Relaxed structures from a DFT study of these cases:
- Sb in place of one Co atom in the top plane of the Co/Si-terminated CoSi2(110) surface
- Sb in place of one Co atom 3.8 Å below the Co/Si-terminated CoSi2(110) surface

They can include metastable forms, forms that only their symmetry keeps from distorting, and reference structures, such as a clean host or a free molecule. Many lattices were held, and may come from another functional. Learned potentials proposed many of the starting structures, and made any amorphous part.

A slab (23 Co, 1 Sb and 48 Si atoms), relaxed in rev-vdW-DF2 with the first 24 atoms held:
72
Lattice="9.2596 0 0 -3.0865 8.73 0 0 0 23" pbc="T T F"
Si 0.772 1.091 5.5
Co 3.086 1.091 5.5
Si 5.401 1.091 5.5
Co 0 3.274 5.5
Si 2.315 3.274 5.5
Si 6.945 3.274 5.5
Si -0.772 5.456 5.5
Si 3.858 5.456 5.5
Co 6.173 5.456 5.5
Si 0.772 7.639 5.5
Co 3.086 7.639 5.5
Si 5.402 7.639 5.5
Co 0 0 7.39
Si 2.315 0 7.39
Si 6.945 0 7.39
Si -0.772 2.183 7.39
Si 3.858 2.183 7.39
Co 6.173 2.183 7.39
Si 0.772 4.365 7.39
Co 3.087 4.365 7.39
Si 5.401 4.365 7.39
Si -2.315 6.548 7.39
Co 0 6.548 7.39
Si 2.315 6.548 7.39
Si 0.76 1.074 9.32
Co 3.081 1.087 9.271
Si 5.393 1.094 9.286
Co -0.002 3.266 9.271
Si 2.311 3.268 9.287
Si 6.939 3.28 9.286
Si -0.766 5.45 9.286
Si 3.862 5.461 9.287
Co 6.175 5.464 9.272
Si 0.78 7.635 9.286
Co 3.093 7.643 9.271
Si 5.414 7.656 9.32
Si 6.931 0.003 11.159
Si 3.837 2.17 11.184
Co 6.16 2.192 11.172
Si 8.481 2.194 11.159
Si 0.768 4.34 11.184
Co 3.087 4.365 11.176
Si 5.407 4.389 11.184
Si -2.307 6.536 11.16
Co 0.014 6.537 11.172
Si 2.337 6.56 11.184
Si -0.758 8.726 11.159
Co 0 0 11.28
Co 3.048 1.057 13.054
Si 5.385 1.127 13.075
Co -0.017 3.225 13.053
Si 2.32 3.28 13.103
Si 6.906 3.278 13.075
Si 3.855 5.449 13.104
Si -0.731 5.452 13.075
Co 6.192 5.504 13.054
Si 0.79 7.602 13.075
Co 3.127 7.672 13.054
Si 0.771 1.089 13.152
Si 5.404 7.64 13.151
Si 3.813 2.169 14.982
Co 6.12 2.22 14.961
Si 0.777 4.316 14.982
Co 3.088 4.364 14.963
Si 5.399 4.412 14.982
Co 0.056 6.508 14.961
Si 2.363 6.559 14.982
Si 2.675 0.012 15.072
Si -0.878 2.524 15.072
Si 7.054 6.204 15.072
Si 3.501 8.717 15.072
Sb 0.003 0 15.853

A slab (23 Co, 1 Sb and 48 Si atoms), relaxed in rev-vdW-DF2 with the first 24 atoms held:
72
Lattice="9.2596 0 0 -3.0865 8.73 0 0 0 23" pbc="T T F"
Si 0.772 1.091 5.5
Co 3.086 1.091 5.5
Si 5.401 1.091 5.5
Co 0 3.274 5.5
Si 2.315 3.274 5.5
Si 6.945 3.274 5.5
Si -0.772 5.456 5.5
Si 3.858 5.456 5.5
Co 6.173 5.456 5.5
Si 0.772 7.639 5.5
Co 3.086 7.639 5.5
Si 5.402 7.639 5.5
Co 0 0 7.39
Si 2.315 0 7.39
Si 6.945 0 7.39
Si -0.772 2.183 7.39
Si 3.858 2.183 7.39
Co 6.173 2.183 7.39
Si 0.772 4.365 7.39
Co 3.087 4.365 7.39
Si 5.401 4.365 7.39
Si -2.315 6.548 7.39
Co 0 6.548 7.39
Si 2.315 6.548 7.39
Si 0.768 1.071 9.295
Co 3.087 1.091 9.278
Si 5.406 1.112 9.302
Co 0.015 3.26 9.287
Si 2.332 3.285 9.302
Si 6.946 3.265 9.282
Si -0.772 5.447 9.26
Co 6.167 5.447 9.323
Si 3.85 5.454 9.282
Si 0.754 7.629 9.295
Co 3.068 7.648 9.287
Si 5.393 7.636 9.26
Si 3.858 2.183 11.14
Si -0.777 8.723 11.142
Si 6.927 0.026 11.159
Co 6.173 2.228 11.207
Si 8.494 2.152 11.161
Si 0.801 4.358 11.159
Co 3.129 4.38 11.207
Co -0.05 6.521 11.182
Si 2.282 6.544 11.161
Si 6.921 6.515 11.222
Co 6.164 8.674 11.182
Si 5.435 4.413 11.266
Co 3.082 1.085 12.993
Co -0.04 3.3 13.027
Co 3.123 7.611 13.026
Si 0.758 1.113 13.052
Si 5.416 1.072 13.083
Si 2.291 3.281 13.082
Si 6.925 3.271 13.121
Si 3.861 5.437 13.12
Si -0.804 5.457 13.081
Si 0.795 7.634 13.052
Si 5.412 7.609 13.082
Si -2.233 6.664 14.783
Co -0.006 0.026 14.891
Si 2.322 0.011 14.936
Si 6.922 0.021 14.921
Si 3.761 2.048 14.879
Si 8.481 2.169 14.917
Si 0.799 4.352 14.92
Si 2.304 6.539 14.917
Co 0.026 6.552 14.891
Co 6.147 2.165 14.974
Co 3.078 4.336 14.974
Sb 5.572 4.61 15.424
Si 4.338 2.857 16.951

A slab (23 Co, 1 Sb and 48 Si atoms), relaxed in rev-vdW-DF2 with the first 24 atoms held:
72
Lattice="9.2596 0 0 -3.0865 8.73 0 0 0 23" pbc="T T F"
Si 0.772 1.091 5.5
Co 3.086 1.091 5.5
Si 5.401 1.091 5.5
Co 0 3.274 5.5
Si 2.315 3.274 5.5
Si 6.945 3.274 5.5
Si -0.772 5.456 5.5
Si 3.858 5.456 5.5
Co 6.173 5.456 5.5
Si 0.772 7.639 5.5
Co 3.086 7.639 5.5
Si 5.402 7.639 5.5
Co 0 0 7.39
Si 2.315 0 7.39
Si 6.945 0 7.39
Si -0.772 2.183 7.39
Si 3.858 2.183 7.39
Co 6.173 2.183 7.39
Si 0.772 4.365 7.39
Co 3.087 4.365 7.39
Si 5.401 4.365 7.39
Si -2.315 6.548 7.39
Co 0 6.548 7.39
Si 2.315 6.548 7.39
Si 0.766 1.057 9.305
Co 3.087 1.091 9.273
Si 5.408 1.126 9.305
Co 0.019 3.26 9.296
Si 2.345 3.291 9.305
Si 6.951 3.27 9.273
Si -0.766 5.451 9.272
Si 3.852 5.461 9.272
Co 6.173 5.456 9.29
Si 0.741 7.621 9.305
Si 5.395 7.643 9.272
Co 3.067 7.653 9.296
Si 3.862 2.186 11.141
Si -0.775 8.725 11.141
Si 6.909 0.035 11.17
Si -0.735 2.147 11.17
Co 6.186 2.259 11.226
Si 0.817 4.342 11.171
Co 3.155 4.402 11.225
Si 5.433 4.409 11.2
Co -0.068 6.509 11.225
Si 6.913 6.503 11.201
Si 2.27 6.569 11.17
Co 6.16 8.653 11.225
Co 3.087 1.09 12.973
Co 0.042 3.244 13.038
Co 3.045 7.667 13.036
Si 0.767 1.059 13.123
Si 5.407 1.122 13.123
Si 7.031 3.167 13.128
Si 2.344 3.288 13.123
Si -0.645 5.41 13.127
Si 3.731 5.501 13.127
Si 0.744 7.622 13.123
Si 5.316 7.742 13.127
Sb 6.172 5.452 14.643
Si 2.388 0.1 14.93
Si 3.786 2.078 14.931
Si 6.897 0.009 14.993
Si -0.723 2.169 14.993
Co 6.195 2.219 15.011
Si 0.801 4.324 14.992
Co 3.118 4.397 15.01
Co -0.029 6.513 15.011
Si 2.289 6.588 14.993
Co 6.152 8.689 15.01
Si 4.888 3.635 16.315
Si -1.802 7.271 16.312

A slab (23 Co, 1 Sb and 48 Si atoms), relaxed in rev-vdW-DF2 with the first 24 atoms held:
72
Lattice="9.2596 0 0 -3.0865 8.73 0 0 0 23" pbc="T T F"
Si 0.772 1.091 5.5
Co 3.086 1.091 5.5
Si 5.401 1.091 5.5
Co 0 3.274 5.5
Si 2.315 3.274 5.5
Si 6.945 3.274 5.5
Si -0.772 5.456 5.5
Si 3.858 5.456 5.5
Co 6.173 5.456 5.5
Si 0.772 7.639 5.5
Co 3.086 7.639 5.5
Si 5.402 7.639 5.5
Co 0 0 7.39
Si 2.315 0 7.39
Si 6.945 0 7.39
Si -0.772 2.183 7.39
Si 3.858 2.183 7.39
Co 6.173 2.183 7.39
Si 0.772 4.365 7.39
Co 3.087 4.365 7.39
Si 5.401 4.365 7.39
Si -2.315 6.548 7.39
Co 0 6.548 7.39
Si 2.315 6.548 7.39
Si 0.843 1.193 9.131
Si 5.33 7.537 9.131
Co 3.097 1.092 9.298
Si 5.4 1.133 9.295
Co -0.004 3.284 9.299
Si 2.333 3.301 9.32
Si 6.903 3.26 9.296
Si 3.839 5.43 9.32
Co 6.177 5.446 9.299
Si -0.731 5.47 9.296
Si 0.773 7.597 9.295
Co 3.076 7.639 9.298
Si 6.607 0.003 11.23
Si 8.372 2.499 11.231
Co 3.086 4.365 11.232
Si -2.2 6.23 11.232
Si -0.433 8.727 11.23
Si 3.831 2.195 11.264
Co 6.135 2.209 11.268
Si 0.79 4.344 11.264
Si 5.381 4.386 11.264
Co 0.037 6.521 11.268
Si 2.341 6.536 11.264
Sb -3.086 8.729 11.462
Co 3.069 1.071 13.15
Co -0.013 3.251 13.149
Co 6.184 5.478 13.15
Co 3.102 7.659 13.149
Si 2.333 3.3 13.197
Si 3.838 5.429 13.197
Si 5.395 1.129 13.275
Si 6.907 3.266 13.274
Si -0.736 5.463 13.274
Si 0.776 7.601 13.276
Si 0.856 1.209 13.746
Si 5.314 7.52 13.747
Si 3.808 2.139 15.132
Co 6.143 2.203 15.128
Si 0.745 4.304 15.131
Co 3.085 4.365 15.06
Si 5.424 4.423 15.129
Co 0.029 6.526 15.129
Si 2.364 6.592 15.132
Si -0.795 2.318 15.249
Si 6.967 6.412 15.248
Si 2.449 0.023 15.252
Si 3.721 8.706 15.253
Co 9.258 0 15.361
